Computed values

| formula | space group | theory | remark | formation enthalpy [eV per atom] |
|---|---|---|---|---|
| GaRhRuTa | F4̄3m, no. 216 | hybrid DFT (HSE06) | - | -0.73 |
| PtSi₃Sr | I4mm, no. 107 | OFR2 | - | -0.68 |
| GaOPSe₃ | P1, no. 1 | r²SCAN+D3(BJ) | doubtful: it includes the strain energy of another functional's geometry | -0.75 |
| InTaTi₂ | P4/mmm, no. 123 | OFR2 | doubtful: it includes the strain energy of another functional's geometry | -0.17 |